{"formula": "SiH2I2* → SiH2I* + I* over Ni-terminated δ-Ni2Si(100) (axes b < a < c) in the presence of 13.4 Si per nm²", "case": "slab cell with a surface area of 1.05 nm²", "xc": "optB88-vdW//rev-vdW-DF2", "remark": "not checked against measurements; the surface itself rearranges", "ΔrE for separately adsorbed species [eV]": -1.48}